Computed values

Re-for-Ir substitution in amorphous Ir45Ta55, arithmetic mean over sites by PBEsol on r²SCAN geometries (remark: the same calculation in r2SCAN missed its lab check; a learned potential made the glass; only 2 sites gave a value; sites were chosen for an easy hop of the host's atom) => activation energy offset from iridium self-diffusion by vacancy hopping (migration energy difference minus vacancy binding energy) 0.00 eV